Computed values

compound  space group  system  method  remark  result
monoclinic ZrO₂  -  Ru_{Zr}, charge -3, spin 1/2, about C1 symmetry, nucleus: Zr with 7 O at 2.12 to 2.30 Å and 1 Ru at 2.68 Å, 2.68 Å from the atom with the most spin  HSE06  not checked against measurements; this charge is never the stable one  e²qQ/h (⁹¹Zr) 20.1 MHz; ηQ 0.88
ordered Hf₀.₅Zr₀.₅O₂  Pc, monoclinic  C_{O}–W_{Hf} pair, polar orthorhombic phase, Hf and Zr in alternate (001) planes, charge -1, spin 1/2, on the O site with 1 Hf and 2 Zr at a mean 2.11 Å, about C1 symmetry, nucleus: Zr with 6 O at 2.05 to 2.25 Å and 1 C at 2.22 Å, 3.17 Å from the atom with the most spin  DD-PBE0 on HSE06 geometries  not checked against measurements  e²qQ/h (⁹¹Zr) 31.9 MHz
zircon (ZrSiO₄)  -  Al_{Si}–Hᵢ pair, charge -1, spin 1/2, about C1 symmetry, nucleus: Zr with 8 O at 2.17 to 2.34 Å and 1 H at 2.49 Å, with the most spin  DD-PBE0 on HSE06 geometries  not checked against measurements; this charge is never the stable one  e²qQ/h (⁹¹Zr) -59.7 MHz